Simulation summary

When SnPbK2GeTe4 in #8 is calculated with DFT-PBEsol (remark: doubtful: two programs disagree under PBEsol), the imaginary refractive index (589 nm) is 1.458. When ordered Si0.5Ge0.375Sn0.125 in #35 is calculated with DFT-PBEsol (remark: doubtful), the imaginary refractive index (589 nm) is 1.151.